PBEsol predicts that Cs4BaCaCl4IBr3 (Amm2) (remark: doubtful: the cell and its end members may not have kept one structure) has a formation energy referenced to the Amm2 phases of Cs4Ca2Cl4IBr3 and Cs4Ba2Cl4IBr3 of -3.065 meV/atom.